Within r²SCAN, the (100) face of scandium nickel borocarbide (ScNi₂B₂C) (space group I4/mmm) (10.0 Å film) is found to have an E_surf of 2.5 J m⁻². Within MACE-MPA-0 (machine-learned potential), the (110) face of NbRu₃Co₂Al₄ (space group P4mm) (4.2 Å film) is found to have an E_surf of 2.0 J m⁻². The (111) face of YGa₃ (space group Pm3̄m) (12.2 Å film) was studied in LDA (remark: doubtful: it includes the strain energy of another functional's geometry), where its E_surf equals 1.2 J m⁻². The (001) face of Ta₃Zn₂N (space group P4₁32) (6.9 Å film) was studied in WC (remark: doubtful: it includes the strain energy of another functional's geometry), where its E_surf equals 3.0 J m⁻². The (112̄0) face of molybdenum(III) oxide (Mo₂O₃) (space group R3̄c) (9.3 Å film) was studied in r²SCAN, where its E_surf equals 2.2 J m⁻². The (101̄0) face of CaMgAl (space group P6̄2m) (20.3 Å film) was studied in MACE-MPA-0 (machine-learned potential), where its E_surf equals 0.8 J m⁻². Within HISS, the (101̄0) face of Ca₂MgS₃ (space group P3̄m1) (10.1 Å film) (remark: doubtful: it includes the strain energy of another functional's geometry) is found to have an E_surf of 1.2 J m⁻². Within GGA-PBEsol, the (101̄0) face of LaPd₂Ga (space group P6₃/mmc) (7.6 Å film) is found to have an E_surf of 1.5 J m⁻². Within EAM (force field), the (0001) face of Mg₃Zr₂ (space group R3̄m) (12.9 Å film) is found to have an E_surf of 1.8 J m⁻². The (100) face of PbCd₄Te₅ (space group Imm2) (9.2 Å film) was studied in vdW-DF3-opt2 (remark: doubtful: it includes the strain energy of another functional's geometry), where its E_surf equals 0.3 J m⁻². The (112̄0) face of InSnBi (space group P3m1) (6.8 Å film) was studied in TM (remark: doubtful: it includes the strain energy of another functional's geometry), where its E_surf equals 0.4 J m⁻². Within AM05, the (100) surface of TiRhPtZn (space group I-4m2) (10.0 Å film) (remark: doubtful: it includes the strain energy of another functional's geometry) is found to have an E_surf of 2.6 J m⁻². Within HSE, the (112̄0) face of hafnium nitride (HfN) (space group P6₃/mmc) (7.9 Å film) (remark: doubtful: it includes the strain energy of another functional's geometry) is found to have an E_surf of 2.6 J m⁻². The (100) face of Ni₄Au₂Sn₇ (space group C2/m) (19.7 Å film) was studied in HSE (remark: doubtful: it includes the strain energy of another functional's geometry), where its E_surf equals 0.9 J m⁻². The (010) surface of BeHgS2 (space group Pmn21) (22.9 Å film) was studied in PET-MAD-S 1.6 (machine-learned potential), where its E_surf equals 0.3 J m⁻². Within BEEF-vdW, the (100) surface of stannite Cu2HgSiTe4 (space group I-42m) (15.2 Å film) (remark: doubtful: it includes the strain energy of another functional's geometry) is found to have an E_surf of 0.3 J m⁻².